DFT results

- Ni6VTiSc4 (C2/m), 10 GPa: BEEF-vdW volume per atom 14.1 Å³/atom
- PbGe2Si5 (Cm): DFT-PBEsol D(E) averaged from about 0.2 eV below to about 0.2 eV above EF 0.046 states/eV per atom, Hill-averaged shear modulus GH 46.40 GPa, VRH Young's modulus 114.9 GPa, VRH Poisson's ratio 0.238, polycrystalline longitudinal elastic wave velocity vl 5.470 km/s, transverse sound velocity vt of the polycrystalline aggregate 3.206 km/s
- KRbAg2O4 (Amm2): DFT (LDA) formation energy from the elements -0.94 eV per atom
- Zn2Mg3Se2Te3 (R3m), +3% (10-10) biaxial strain, out-of-plane dimension fixed: DFT-HSE06 computed band gap Eg 1.63 eV
- NiCN2 (R-3m), -3% biaxial strain in the (0001) plane: DFT (LDA) net magnetic moment μ 0.00 μB per atom
- CdTa8 (I4/mmm): PET-OMat-S (machine-learned potential) (remark: without LO-TO splitting) maximum zone-center phonon frequency (no LO-TO splitting) 168 cm-1
- V2ScYO8 (I-4m2): DFT-PBEsol CBM effective mass 1.08 m₀
- TaNbSi (Fmmm): SevenNet-l3i5 (machine-learned potential) volume per atom 16.4 Å³/atom
- HgZnS2 (Pmn21): DFT-HSE06 computed band gap Eg 1.51 eV
- V2CGe (P63/mmc): DFT (LDA) volume per atom 11.3 Å³/atom
- FeNi7 (Fm-3m): DFT-PBEsol D(E) averaged from about 0.2 eV below to about 0.2 eV above EF 1.203 states/eV per atom, spin polarisation of the electronic states near the Fermi level -73.12 %, largest single-site spin moment (m_max) 2.820 μ_B
- CsKLi2ZrSe4 (P2): PET-OMAD-S (machine-learned potential) transverse sound velocity vt of the polycrystalline aggregate 1.525 km/s, elastic Debye temperature θD 163.0 K
- In2AsN (P4/mmm), 8 GPa: DFT-r2SCAN lattice parameter along the a axis 3.638 Å, lattice parameter c 5.113 Å, mass per unit volume 7.817 g/cm³, mean nearest-neighbour (NN) spacing 2.557 Å, minimum distance from In to its nearest neighbors 2.557 Å, maximum distance from In to its first-shell neighbors 2.572 Å
- ZnPt2Sc3 (P4/mmm): DFT-r2SCAN Drude plasma energy ħω_p averaged over directions 5.136 eV, basal-plane Drude plasma energy ħω_p 5.913 eV, bare c-axis plasma frequency ωp,c 3.037 eV, directionally averaged resistivity–mean free path product 11.68 10⁻¹⁶ Ω m², basal-plane resistivity scaling figure of merit (ρ0λ) 9.058 10⁻¹⁶ Ω m², out-of-plane (c-axis) ρλ product 27.65 10⁻¹⁶ Ω m²
- Zn3HgCd2Se6 (P3m1): DFT-HSE06 volume per atom 26.1 Å³/atom
- Zn2MgSeTe2 (P3m1), +1.2% strain applied along the [0001] axis: DFT-r2SCAN volume per atom 28.2 Å³/atom
- Al4TaTi (Amm2): MS-PBEl D(E) averaged from about 0.2 eV below to about 0.2 eV above EF 0.410 states/eV per atom
- CoZnSb (F-43m): DFT-HSE06 formation energy from the elements 0.10 eV per atom
- CaSrBr4 (Cmmm): DFT-PBEsol hole conductivity effective mass (directional harmonic mean) 1.802 m₀
- NbNaO2 (P63/mmc): DFT-r2SCAN formation energy from the elements -2.52 eV per atom
- AlGa2InAs4 (Pmm2): SevenNet-0 (machine-learned potential) volume per atom 25.1 Å³/atom
- PtCoSi (F-43m), on the lattice of PtPdSi: DFT-r2SCAN D(E) averaged from about 0.2 eV below to about 0.2 eV above EF 0.527 states/eV per atom, mean Fermi velocity ⟨vF⟩ 5.449 10⁵ m/s, spin polarisation of the electronic states near the Fermi level -48.76 %, largest single-site spin moment (m_max) 0.667 μ_B, Drude plasma energy ħω_p averaged over directions 5.611 eV, directionally averaged resistivity–mean free path product 10.35 10⁻¹⁶ Ω m²
- PtLaSi (I41md), (001) in-plane biaxial strain of -0.5%: DFT-r2SCAN volume per atom 22.1 Å³/atom
- Al2MoW (Pm): DFT-PBEsol (remark: doubtful) mean Fermi velocity ⟨vF⟩ 4.898 10⁵ m/s